Q: What does HSE06+D3 give for AgCN (R3m) (-1% biaxial strain in the (11-20) plane)?
A: The relative change in the (11-20) interplanar spacing is 1.229 %.

Q: What does BLYP give for Ba4PbO5 (I4/m) (remark: doubtful)?
A: The mh* (harmonic average over directions) is 0.893 mₑ.